{"formula": "Ge4SSeTe2", "sg": "R-3m", "xc": "B3LYP+SOC", "calculated band gap E_g [eV]": 1.16}
{"formula": "Sn3Ge3S2Te4", "sg": "Cm", "xc": "DFT-HSE06", "calculated band gap E_g [eV]": 0.47}
{"formula": "O1-NiO2", "sg": "P-3m1", "xc": "RS-DDH", "calculated band gap E_g [eV]": 2.40}
{"formula": "Pd2AuGaSn", "sg": "P3m1", "xc": "DFT-PBEsol", "calculated band gap E_g [eV]": 0.00}